First-principles data

crystal & space group & system & method & remark & result \\
\hline
orthorhombic ditantalum silicide (Ta2Si) & Pnma & - & DFT (r2SCAN) & - & lattice parameter a 6.721 Å; b lattice parameter 3.493 Å; c-axis lattice parameter 8.298 Å \\
rhombohedral Ca2YAl9 & R-3m & neutral vacant Al site (Vac_Al) (site 1 of 3), periodic cell with 48 atoms & hybrid DFT (HSE06) & - & near-Fermi-level density of states (DOS, window half-width ≈ 0.4 eV) 0.358 states/eV per atom \\
Hf2Ni2Sn & P42/mnm & - & PBEsol+DMFT & - & calculated energy band gap 0.00 eV \\
rhombohedral Hf2Nb2VC5 & R3m & - & r2SCAN+SOC & - & near-Fermi-level density of states (DOS, window half-width ≈ 0.4 eV) 0.327 states/eV per atom \\
tetragonal YFeSi & P4/nmm & - & BLYP & - & near-Fermi-level density of states (DOS, window half-width ≈ 0.4 eV) 0.857 states/eV per atom \\
trigonal Ni2AgTe3 & P-3m1 & neutral Ag-on-Ni antisite (Ag_Ni) (next to 6 Te), 36-atom supercell, elemental reference states & DFT (r2SCAN) & - & ΔEf 0.50 eV \\
tetragonal yttrium dicarbide & I4/mmm & Mo replacing Y (Mo_Y), 1 in every 16 substituted & WC & doubtful: it includes the strain energy of another functional's geometry & substitution energy 3.67 eV \\
tetragonal U2Fe2Sn & P4/mbm & - & DFT (r2SCAN) & - & near-Fermi-level density of states (DOS, window half-width ≈ 0.2 eV) 0.633 states/eV per atom \\
monoclinic TiMo2S3Se3 & Cm & 2D sheet, 2 monolayers & rVV10 & - & cleaving energy 0.49 J/m2 \\
cubic Zr4Rh4Sb3As & P-43m & - & DFT-LDA & - & direction-averaged hole mass mh (harmonic mean) 0.414 m_0 \\
MgCd2SSe2 & Imm2 & - & hybrid DFT (HSE06) & - & CBM effective mass 0.17 m_0 \\
Sc4HfTiO10 & Cm & neutral Ti-on-Sc antisite (site 2 of 4), 48-atom cell & DFT (PBEsol) & - & total spin magnetic moment of the cell 1 Bohr magnetons; highest spin moment of any atom 0.284 Bohr magnetons \\